## amorphous ternary oxide containing indium and gallium in a mole ratio of 1 to 1, O atom (bonded to 1 In and 2 Ga; 3.59 Å from the defect) at an O vacancy (charge +2; the missing O was bonded to 1 In and 2 Ga; nearest metals Ga at 1.8 Å, In at 2.3 Å, Ga at 2.7 Å, Ga at 2.8 Å and In at 3.2 Å)
LAK on r²SCAN geometries results
remark: such values missed their lab check; a learned potential made the glass; includes a lasting rearrangement of the glass
quadrupole coupling C_Q of ¹⁷O: 4.24 MHz

## amorphous In<sub>2</sub>O<sub>3</sub>, O atom (bonded to 4 In; 3.02 Å from the defect) at an O vacancy (charge 0; the missing O was bonded to 3 In; nearest metals In at 1.5 Å, In at 1.8 Å, In at 3.0 Å, In at 3.6 Å and In at 3.7 Å)
r2SCAN meta-GGA results
remark: such values missed their lab check; a learned potential made the glass
quadrupole coupling C_Q of ¹⁷O: -2.58 MHz
field-gradient asymmetry η: 0.87

## amorphous InGaZnO4 of low density (5.24 g/cm³), O atom (bonded to 2 In and 2 Zn; 3.36 Å from the defect) at an O vacancy holding one H (charge -1; as H on metal; the missing O was bonded to 1 In and 2 Zn; nearest metals In at 1.7 Å, Zn at 1.8 Å, Zn at 1.9 Å, Zn at 2.5 Å and Zn at 3.2 Å)
HSE06 on r²SCAN geometries results
remark: such values missed their lab check; a learned potential made the glass; metals trap two of the electrons, and in HSE06 such forms are almost never as stable as charge +1
quadrupole coupling C_Q of ¹⁷O: 1.98 MHz

## a-InGaZnO (In:Ga:Zn = 1:2:1), O atom (bonded to 2 In, 1 Ga and 1 Zn; 2.96 Å from the defect) at interstitial H (charge -1; as a hydroxyl; nearest metals Ga at 2.3 Å, In at 2.4 Å, Ga at 2.6 Å, Zn at 2.6 Å and In at 2.6 Å)
LAK on r²SCAN geometries results
remark: such values missed their lab check; a learned potential made the glass; metals trap two of the electrons, and in HSE06 such forms are almost never as stable as charge +1; includes a lasting rearrangement of the glass
quadrupole coupling C_Q of ¹⁷O: 2.21 MHz

## amorphous ternary oxide containing indium and zinc in a mole ratio of 2 to 1, O atom (bonded to 4 In; 3.63 Å from the defect) at an O vacancy holding one H (charge -1; as H on metal; the missing O was bonded to 3 In and 1 Zn; nearest metals Zn at 1.8 Å, In at 1.8 Å, In at 2.2 Å, Zn at 2.9 Å and In at 3.2 Å)
r2SCAN meta-GGA results
remark: such values missed their lab check; a learned potential made the glass; it may ionize in a larger cell; metals trap two of the electrons, and in HSE06 such forms are almost never as stable as charge +1
quadrupole coupling C_Q of ¹⁷O: -1.35 MHz
field-gradient asymmetry η: 0.83

## amorphous ternary oxide containing indium and zinc in a mole ratio of 1 to 5, O atom (bonded to 1 In and 3 Zn at 1.92 to 2.11 Å), melt-quench model no. 1, without defects
r²SCAN with semicore states results
remark: such values missed their lab check; a learned potential made the glass
quadrupole coupling C_Q of ¹⁷O: -1.93 MHz

## amorphous ternary oxide containing indium and gallium in a mole ratio of 2 to 1, O atom (bonded to 3 In and 1 Ga at 1.93 to 2.29 Å) (the higher in coupling of 2 such), melt-quench model no. 2, without defects
r2SCAN meta-GGA results
remark: such values missed their lab check; a learned potential made the glass
quadrupole coupling C_Q of ¹⁷O: 1.90 MHz
field-gradient asymmetry η: 0.81

## a-InGaZnO (In:Ga:Zn = 2:1:1), O atom (bonded to 3 In; 3.89 Å from the defect) at an O vacancy holding one H (charge -1; as H on metal; the missing O was bonded to 1 Ga and 2 Zn; nearest metals Zn at 1.6 Å, Ga at 1.6 Å, Zn at 2.2 Å, Zn at 2.6 Å and In at 3.3 Å)
r2SCAN meta-GGA results
remark: such values missed their lab check; a learned potential made the glass; the structure isn't a minimum in HSE06; it may ionize in a larger cell; metals trap two of the electrons, and in HSE06 such forms are almost never as stable as charge +1
quadrupole coupling C_Q of ¹⁷O: 5.41 MHz
field-gradient asymmetry η: 0.45

## a-InGaZnO (In:Ga:Zn = 1:3:6), O atom (bonded to 1 Ga and 2 Zn; 1.71 Å from the defect) at interstitial H (charge +1; as a hydroxyl; nearest metals Zn at 2.4 Å, Ga at 2.4 Å, Ga at 2.5 Å, Ga at 2.5 Å and Zn at 2.6 Å)
HSE06 on r²SCAN geometries results
remark: such values missed their lab check; a learned potential made the glass; includes a lasting rearrangement of the glass
quadrupole coupling C_Q of ¹⁷O: 5.15 MHz

## amorphous Ga<sub>2</sub>O<sub>3</sub>, O atom (bonded to 3 Ga; 3.38 Å from the defect) at interstitial H (charge +1; as a hydroxyl; nearest metals Ga at 2.3 Å, Ga at 2.4 Å, Ga at 2.5 Å, Ga at 2.7 Å and Ga at 3.1 Å)
LAK on r²SCAN geometries results
remark: such values missed their lab check; a learned potential made the glass
quadrupole coupling C_Q of ¹⁷O: 3.68 MHz

## a-InGaZnO (In:Ga:Zn = 2:1:2), O atom (bonded to 2 Ga and 2 Zn; 2.47 Å from the defect) at interstitial H (charge +1; as a hydroxyl; nearest metals Ga at 2.3 Å, Zn at 2.5 Å, In at 2.5 Å, Ga at 2.6 Å and Zn at 2.9 Å)
r2SCAN meta-GGA results
remark: such values missed their lab check; a learned potential made the glass
quadrupole coupling C_Q of ¹⁷O: 2.54 MHz
field-gradient asymmetry η: 0.82

## a-InGaZnO (In:Ga:Zn = 3:1:2), O atom (bonded to 3 In; 2.88 Å from the defect) at an O vacancy (charge 0; the missing O was bonded to 2 In, 1 Ga and 1 Zn; nearest metals Ga at 1.5 Å, In at 1.9 Å, Zn at 2.0 Å, In at 2.6 Å and Ga at 3.0 Å)
HSE06 on r²SCAN geometries results
remark: such values missed their lab check; a learned potential made the glass
quadrupole coupling C_Q of ¹⁷O: -3.57 MHz

## a-InGaZnO (In:Ga:Zn = 1:3:2), O atom (bonded to 2 Ga and 1 Zn at 1.86 to 1.98 Å), melt-quench model no. 5, without defects
r²SCAN with semicore states results
remark: such values missed their lab check; a learned potential made the glass
quadrupole coupling C_Q of ¹⁷O: 5.30 MHz

## a-InGaZnO (In:Ga:Zn = 4:1:1), O atom (of a hydroxyl; neighbours In at 2.16 Å (which has 5 O), In at 2.18 Å (5 O); H at 0.982 Å; 0.98 Å from the defect) at an O vacancy holding two H (charge +2; as one H on metal and a hydroxyl; the missing O was bonded to 3 In and 1 Ga; nearest metals In at 2.2 Å, In at 2.2 Å, In at 2.3 Å, Ga at 2.4 Å and In at 3.1 Å)
HSE06 on r²SCAN geometries results
remark: such values missed their lab check; a learned potential made the glass; the sign means little, as η is near 1
quadrupole coupling C_Q of ¹⁷O: 5.73 MHz
field-gradient asymmetry η: 0.81

## a-InGaZnO (In:Ga:Zn = 4:2:3), O atom (bonded to 2 Ga and 1 Zn; 3.67 Å from the defect) at interstitial H (charge +1; as a hydroxyl; nearest metals Zn at 2.4 Å, Zn at 2.5 Å, Ga at 2.6 Å, In at 2.7 Å and In at 2.8 Å)
HSE06 on r²SCAN geometries results
remark: such values missed their lab check; a learned potential made the glass
quadrupole coupling C_Q of ¹⁷O: 3.52 MHz

## amorphous ternary oxide containing gallium and zinc in a mole ratio of 1 to 2, O atom (bonded to 1 Ga and 2 Zn; 3.56 Å from the defect) at an O vacancy (charge +2; the missing O was bonded to 1 Ga and 2 Zn; nearest metals Zn at 2.5 Å, Zn at 2.5 Å, Ga at 2.9 Å, Ga at 3.1 Å and Ga at 3.4 Å)
HSE06 on r²SCAN geometries results
remark: such values missed their lab check; a learned potential made the glass; includes a lasting rearrangement of the glass
quadrupole coupling C_Q of ¹⁷O: 5.48 MHz

## amorphous ternary oxide containing indium and zinc in a mole ratio of 1 to 2, O atom (bonded to 1 In and 3 Zn; 3.64 Å from the defect) at interstitial H (charge -1; as a hydroxyl; nearest metals Zn at 2.3 Å, Zn at 2.4 Å, Zn at 2.5 Å, In at 2.8 Å and Zn at 3.0 Å)
r2SCAN meta-GGA results
remark: such values missed their lab check; a learned potential made the glass; metals trap two of the electrons, and in HSE06 such forms are almost never as stable as charge +1
quadrupole coupling C_Q of ¹⁷O: -2.33 MHz
field-gradient asymmetry η: 0.71

## amorphous ternary oxide containing gallium and zinc in a mole ratio of 5 to 1, O atom (bonded to 3 Ga; 3.86 Å from the defect) at interstitial H (charge -1; as H on metal; nearest metals Zn at 1.7 Å, Ga at 1.7 Å, Zn at 3.1 Å, Ga at 3.2 Å and Zn at 3.2 Å)
LAK on r²SCAN geometries results
remark: such values missed their lab check; a learned potential made the glass; usually not the lowest form at this charge; includes a lasting rearrangement of the glass
quadrupole coupling C_Q of ¹⁷O: 2.76 MHz

## amorphous ternary oxide containing indium and zinc in a mole ratio of 1 to 3, O atom (bonded to 2 In and 2 Zn; 3.28 Å from the defect) at an O vacancy holding one H (charge -1; as H on metal; the missing O was bonded to 1 In and 3 Zn; nearest metals In at 1.4 Å, Zn at 1.8 Å, Zn at 2.1 Å, Zn at 2.7 Å and Zn at 3.3 Å)
r2SCAN meta-GGA results
remark: such values missed their lab check; a learned potential made the glass; it may ionize in a larger cell; metals trap two of the electrons, and in HSE06 such forms are almost never as stable as charge +1; the sign means little, as η is near 1
quadrupole coupling C_Q of ¹⁷O: 2.45 MHz
field-gradient asymmetry η: 0.98

## a-InGaZnO (In:Ga:Zn = 3:2:1), O atom (bonded to 3 In at 2.09 to 2.17 Å), melt-quench model no. 1, without defects
r²SCAN with semicore states results
remark: such values missed their lab check; a learned potential made the glass
quadrupole coupling C_Q of ¹⁷O: 3.46 MHz

## a-InGaZnO (In:Ga:Zn = 1:1:4), O atom (bonded to 1 Ga and 3 Zn; 3.76 Å from the defect) at an O vacancy (charge +2; the missing O was bonded to 1 In and 3 Zn; nearest metals In at 1.6 Å, Zn at 2.5 Å, Zn at 2.5 Å, Zn at 2.7 Å and Ga at 3.0 Å)
r2SCAN meta-GGA results
remark: such values missed their lab check; a learned potential made the glass
quadrupole coupling C_Q of ¹⁷O: -2.70 MHz
field-gradient asymmetry η: 0.68

## a-InGaZnO (In:Ga:Zn = 2:1:3), O atom (bonded to 1 Ga and 2 Zn; to 1 In, 1 Ga and 1 Zn without the defect; 2.42 Å from the defect) at interstitial H (charge -1; as H on metal; nearest metals In at 1.7 Å, Ga at 2.6 Å, Zn at 2.7 Å, Ga at 2.8 Å and Zn at 3.1 Å)
HSE06 on r²SCAN geometries results
remark: such values missed their lab check; a learned potential made the glass; usually not the lowest form at this charge; includes a lasting rearrangement of the glass
quadrupole coupling C_Q of ¹⁷O: 4.47 MHz

## amorphous In-Ga-Zn oxide (In:Ga:Zn = 2:2:1), O atom (bonded to 2 In and 1 Ga at 1.86 to 2.16 Å), defect-free, quenched sample 2
r2SCAN meta-GGA results
remark: such values missed their lab check; a learned potential made the glass
quadrupole coupling C_Q of ¹⁷O: 4.43 MHz
field-gradient asymmetry η: 0.67

## a-InGaZnO (In:Ga:Zn = 5:1:3), O atom (bonded to 1 In, 1 Ga and 1 Zn at 1.84 to 2.12 Å), melt-quench model no. 2, without defects
HSE06 on r²SCAN geometries results
remark: such values missed their lab check; a learned potential made the glass
quadrupole coupling C_Q of ¹⁷O: 5.08 MHz